Computed values

rVV10 run on CdPb₂I₆ [P3̄1m, #162] finished: harmonic average of the effective mass of holes over crystal directions = 0.773 mₑ, G_Hill = 7.18 GPa, E_Hill = 18.91 GPa, elastic constant C11 = 31.27 GPa, elastic constant C12 = 11.59 GPa
r2SCAN run on Ca₄Zn₂SbAsBi₂ [Cm, #8] finished: harmonic average of the effective mass of holes over crystal directions = 0.154 mₑ
PBEsol run on AlGa₂Sb₂As [Imm2, #44] finished: harmonic average of the effective mass of holes over crystal directions = 0.088 mₑ, G_Hill = 33.65 GPa, E_Hill = 84.54 GPa, Poisson's ratio νH in the Hill approximation = 0.256, empirically estimated Vickers hardness = 5.082 GPa
r2SCAN-L run on NaGeP [P3m1] finished: harmonic average of the effective mass of holes over crystal directions = 0.498 mₑ
LDA (VWN) run on LuLiTe₂ [R3̄m, #166] finished: harmonic average of the effective mass of holes over crystal directions = 0.304 mₑ
WC run on MgZnI2 [P63/mmc] finished: harmonic average of the effective mass of holes over crystal directions = 1.126 mₑ
PBEsol run on Al3PAsSb [C222] finished: harmonic average of the effective mass of holes over crystal directions = 0.241 mₑ, G_Hill = 36.37 GPa, E_Hill = 92.81 GPa, Poisson's ratio νH in the Hill approximation = 0.276, empirically estimated Vickers hardness = 5.492 GPa
r2SCAN+SOC run on BiSr₄Rb₃KAs₃ [I4mm, #107] (remark: doubtful) finished: harmonic average of the effective mass of holes over crystal directions = 1.408 mₑ
TM run on CsKGeCl6 [F-43m] (remark: doubtful) finished: harmonic average of the effective mass of holes over crystal directions = 1.528 mₑ
SCAN+rVV10 run on TiSiC₂ [R3m, #160] (remark: doubtful) finished: harmonic average of the effective mass of holes over crystal directions = 0.763 mₑ
r2SCAN run on ZrMg₂GeN₄ [Pmn2₁, #31] (remark: doubtful) finished: harmonic average of the effective mass of holes over crystal directions = 3.057 mₑ
r2SCAN run on BeLiP [R3̄m, #166] finished: harmonic average of the effective mass of holes over crystal directions = 0.345 mₑ